Calculated properties

DFT (r2SCAN) predicts that the (11-1) surface of KLiYF5 (space group P21/c) (ending in 2 F over K, from the bulk band edges) has an electron affinity of -0.3 eV.
hybrid DFT (HSE06) predicts that the (0001) face of O1-NiO₂ (top layer O, then Ni, from the bulk band edges) has an electron affinity of 6.9 eV.
hybrid DFT (HSE06) predicts that the (110) face of vacancy-ordered double perovskite Cs₂TeBr₆ (top layer half a layer of Br, then Cs₂TeBr₂, from the bulk band edges) has an electron affinity of 4.2 eV.
hybrid DFT (HSE06) predicts that the (110) face of skutterudite IrP₃ (space group Im-3, no. 204) (top layer P, then 2 P, from the bulk band edges) has an electron affinity of 3.9 eV.
DFT (r2SCAN) predicts that the (113) face of CaAl₂Se₂S₂ (space group Cccm, no. 66) (top layer CaAl₂, then S, from the bulk band edges) has an electron affinity of 2.5 eV.
hybrid DFT (HSE06) gives the (010) face of In₂V₂O₇ (space group Cm, no. 8) (top layer In, then 2 O, from the bulk band edges) an electron affinity of 3.8 eV.
r2SCAN+rVV10 gives the (100) surface of AgCrP2S6 (space group P2/c) (ending in S over 2 S, from the bulk band edges) an electron affinity of 4.7 eV.
hybrid DFT (HSE06) gives the (112) face of Sr₂Cu₃O₄Br₂ (space group I4/mmm, no. 139) (top layer Sr, then CuO₂Br₂, from the bulk band edges) an electron affinity of 2.3 eV.
DFT (r2SCAN) gives the (101) face of Zr₃Pd₄Bi₂Sb₂ (space group I-42m, no. 121) (top layer half a layer of Bi, then Pd, from the bulk band edges) an electron affinity of 3.8 eV.
hybrid DFT (HSE06) predicts that the (001) face of Tl₂Te₃ (space group C2/c, no. 15) (top layer Te, then Te and Tl, from the bulk band edges) has an electron affinity of 4.2 eV.
r2SCAN+U gives the (110) face of NiP₂O₆ (space group C2/c, no. 15) (top layer half a layer of Ni, then Ni and O, from the bulk band edges) an electron affinity of 3.0 eV.
hybrid DFT (HSE06) gives the (10-12) face of SrZn₂P₂ (space group P-3m1, no. 164) (top layer P, then Zn, from the bulk band edges) an electron affinity of 3.0 eV.
r2SCAN+U gives the (001) face of Fe₂GeO₅ (space group P-1, no. 2) (top layer 2 O, then Fe and O, from the bulk band edges) an electron affinity of 5.2 eV.
r2SCAN+U predicts that the (100) face of SrMn₂(PO₄)₂ (space group P-1, no. 2) (top layer SrMn, then O, O, O, O and MnPO₃, from the bulk band edges) has an electron affinity of 2.0 eV.
hybrid DFT (HSE06) gives the (001) face of Ag₂HgGeS₄ (space group I-42m, no. 121) (top layer half a layer of Ag, then 2 S, from the bulk band edges) an electron affinity of 4.4 eV.
DFT (r2SCAN) gives the (001) face of barite-type BaSeO₄ (top layer O, then O and Ba, from the bulk band edges) an electron affinity of 2.7 eV.